Computed values

Formula; Symmetry; System; Method; Remark; Energy relative to the unstrained cell [meV/atom]; Uniaxial stress, positive in tension [GPa]
B2 TiCo; Pm-3m; -2.25% uniaxial strain along [111], other dimensions held; DFT-LDA; doubtful; 5.857; -7.250